First-principles data

According to rev-vdW-DF2, the reaction Ta(NH)Br* → Ta(HBr)N* on N-terminated ε-TaN(10-11) has a N-H distance in the transition state (breaking bond) of 2.39 Å, a Br-H distance in the transition state (forming bond) of 1.48 Å, a magnitude of the transition state's imaginary frequency (rigid slab) of 130 cm-1, a net Bader charge on the adsorbate in the transition state of -0.02 e and a zero-point correction to the forward barrier of -0.15 eV. According to rev-vdW-DF2, the reaction NH* + O* → OH* + N* on Al/Rh-terminated RhAl(110) has a N-H distance in the transition state (breaking bond) of 1.49 Å, a H-O distance in the transition state (forming bond) of 1.16 Å, a magnitude of the transition state's imaginary frequency (rigid slab) of 1161 cm-1, a net Bader charge on the adsorbate in the transition state of -2.20 e and a zero-point correction to the forward barrier of -0.12 eV. According to rev-vdW-DF2, the reaction HMe-amd* → Me-amd* + H* on Al/Sc-terminated Al3Sc(111) (HMe-amd: N,N'-dimethylacetamidine, Me-amd: N,N'-dimethylacetamidinate) has a N-H distance in the transition state (breaking bond) of 1.35 Å, a magnitude of the transition state's imaginary frequency (rigid slab) of 1157 cm-1, a net Bader charge on the adsorbate in the transition state of -0.87 e and a zero-point correction to the forward barrier of -0.16 eV. According to rev-vdW-DF2, the reaction Mo(NH2)(Cp)* → MoCp(NH)* + H* on Mo/N-terminated β-Mo2N(001) has a N-H distance in the transition state (breaking bond) of 1.40 Å, a magnitude of the transition state's imaginary frequency (rigid slab) of 1275 cm-1, a net Bader charge on the adsorbate in the transition state of -0.43 e and a zero-point correction to the forward barrier of -0.18 eV. At the rev-vdW-DF2 level, the reaction Ti(NH2)Cl* → Ti(NH)Cl* + H* on N/Ti-terminated TiN(100) (remark: the barrier may be too low, as DFT didn't follow the whole path) shows a N-H distance in the transition state (breaking bond) of 1.42 Å, a magnitude of the transition state's imaginary frequency (rigid slab) of 1223 cm-1, a net Bader charge on the adsorbate in the transition state of -0.27 e and a zero-point correction to the forward barrier of -0.15 eV. At the rev-vdW-DF2 level, NH₃(ads) → NH₂(ads) + H(ads) on Rh(111) at a CH₂CHCH₂ precoverage of 2.0 nm⁻² (cell cross-section 1.01 nm^2) shows a N-H distance in the transition state (breaking bond) of 1.66 Å, a magnitude of the transition state's imaginary frequency (rigid slab) of 840 cm-1, a net Bader charge on the adsorbate in the transition state of -0.20 e and a zero-point correction to the forward barrier of -0.27 eV. According to rev-vdW-DF2, CNH₂* dissociation to CNH* + H* at the (101̄1) surface of ruthenium has a N-H distance in the transition state (breaking bond) of 1.46 Å, a magnitude of the transition state's imaginary frequency (rigid slab) of 1322 cm-1, a net Bader charge on the adsorbate in the transition state of -0.60 e and a zero-point correction to the forward barrier of -0.26 eV. At the rev-vdW-DF2 level, the elementary step N₂H₄* + Cl* → NH₂NH* + HCl* on Mo(111) (remark: freeing the products takes more than this barrier; a reactant or product has no intact minimum) shows a N-H distance in the transition state (breaking bond) of 2.18 Å, a H-Cl distance in the transition state (forming bond) of 1.32 Å, a magnitude of the transition state's imaginary frequency (rigid slab) of 321 cm-1, a net Bader charge on the adsorbate in the transition state of -0.59 e and a zero-point correction to the forward barrier of -0.15 eV.